crystal & symmetry & case & theory & remark & result \\
\hline
CoAlCl6 & - & germanium incorporated on the cobalt sublattice (GeCo) in a sheet, sublattice concentration 1/4 & DFT-r2SCAN & doubtful: the cells may be in different spin or electronic states, so their differences needn't come from the stated change & substitution energy E_sub 0.59 eV \\
monoclinic Rb2CaZn2S4 & No. 12 & neutral vacancy on the sulfur sublattice (VS) (3-fold site), calculated in a cell of 36 atoms & DFT-HSE06 & - & calculated maximum bandgap in the neighbourhood of the Fermi energy 2.498 eV; calculated highest occupied to lowest unoccupied eigenvalue gap 2.498 eV \\
trigonal H6Cu3ZnO6Cl2 & No. 164 & neutral vacancy on the oxygen sublattice (VO), 36-atom cell, μi = μi(pure element) & SevenNet-0 (machine-learned potential) & - & formation enthalpy 3.13 eV \\
triclinic MgZr6N & No. 2 & neutral vacancy on the zirconium sublattice (VZr) (14-fold site), 24-atom cell, μi = μi(pure element) & DFT-r2SCAN & - & formation enthalpy 2.89 eV \\
KNaZnSe2 & C2/c & - & PET-OMat-S (machine-learned potential) & without LO-TO splitting & highest phonon wavenumber at q = 0 (without LO–TO splitting) 219 cm⁻¹ \\
rhombohedral HgPbO3(11-20) slab & No. 148 & 5.8 Å thick film & DFT (LDA) & doubtful: it includes the strain energy of another functional's geometry & surface energy σ 0.70 J m-2 \\
monoclinic ordered Sn0.375Ge0.4375Si0.1875 & No. 6 & - & r²SCAN0 & - & calculated highest occupied to lowest unoccupied eigenvalue gap 0.154 eV \\
orthorhombic CuAgIn2Sn2Se8 & No. 44 & - & DFT-PBEsol & - & N(E) within ~0.4 eV of EF 0.300 states/eV per atom; excess enthalpy over a mechanical mixture of Imma CuInSnSe4 and Imma AgInSnSe4 5.717 meV/atom \\
Zn2SiO4 & I-42d & H substituting for O, 1 in 16 & DFT-r2SCAN & - & substitution energy E_sub 5.91 eV \\
trigonal HfTa3Nb2N6 & No. 156 & neutral vacancy on the niobium sublattice (VNb) (site 1 of 2), 48-atom cell, μi = μi(pure element) & DFT-PBEsol & - & formation enthalpy 2.28 eV \\
trigonal In5AlN5As & No. 156 & silicon incorporated on the aluminum sublattice (SiAl), sublattice concentration 1/4 & DFT-r2SCAN & doubtful & substitution energy E_sub 0.98 eV \\
orthorhombic ordered Cd0.5Zn0.5S & No. 25 & neutral oxygen interstitial (O(i)), 24-atom cell, μi = μi(pure element) & DFT-r2SCAN & - & formation enthalpy 0.02 eV \\
hexagonal MgRh6Si4 & No. 187 & neutral silicon on the rhodium site (SiRh) (5-fold site), 33-atom cell, μi = μi(pure element) & DFT (LDA) & doubtful: it includes the strain energy of another functional's geometry & formation enthalpy 1.18 eV \\
monoclinic WOBr2I2 & No. 12 & - & r²SCAN+rVV10 & - & ΔHf -1.06 eV atom⁻¹ \\
tetragonal YCo2BGe(100) slab & No. 107 & 5.6 Å thick film & r²SCAN+rVV10 & - & N(E) within ~0.2 eV of EF 0.738 states/eV per atom \\
Ba3Mg2Zn & P4/mmm & (101) surface, 11.7 Å film & DFT (LDA) & - & N(E) within ~0.2 eV of EF 0.919 states/eV per atom \\
orthorhombic SiCN2 & No. 31 & - & DFT-HSE06 & - & crystal density 3.195 g cm⁻³; mean NN distance 1.530 Å; lattice constant a 2.621 Å; cell length b 4.415 Å; unit cell dimension c 6.118 Å; average nearest-neighbor distance around C (CN = 4) 1.614 Å \\
tetragonal ZrCo2BSi & No. 107 & gallium incorporated on the boron sublattice (GaB), sublattice concentration 1/5 & r²SCAN+SOC & - & N(E) within ~0.4 eV of EF 0.481 states/eV per atom \\
monoclinic SbAsTe3 & No. 12 & isolated sheet, 1L & HSE03 & - & VBM depth below vacuum 4.88 eV \\
rhombohedral HgIn4P4S & No. 160 & antimony incorporated on the sulfur sublattice (SbS), sublattice concentration 1/4 & r²SCAN+D3(BJ)-ATM & - & substitution energy E_sub 1.99 eV \\
rhombohedral ordered Si0.5Ge0.5 & No. 146 & neutral vacancy on the germanium sublattice (VGe) (site 1 of 4), calculated in a cell of 48 atoms & DFT (LDA) & doubtful & total spin moment ms of the cell 0.000 Bohr magnetons; maximum atom-resolved spin moment 0.000 Bohr magnetons \\
Nb4WGe3 & C2/c & neutral Ge vacancy (next to 2 Ge and 8 Nb), 32-atom cell & DFT-r2SCAN & doubtful: the average over energy may be far from the value at the Fermi level itself, and can even change the other way & N(E) within ~0.4 eV of EF 0.510 states/eV per atom \\
monoclinic NbW2S3Te2Se & No. 8 & - & r²SCAN+D3(BJ) & - & N(E) within ~0.4 eV of EF 0.329 states/eV per atom; excess enthalpy over a mechanical mixture of Cm NbW2S3Te3 and Cm NbW2S3Se3 5.414 meV/atom \\
orthorhombic Pb2SnS3(100) slab & No. 59 & 12.4 Å thick film & DFT-HSE06 & - & calculated lowest direct band-gap energy E_dir 1.306 eV \\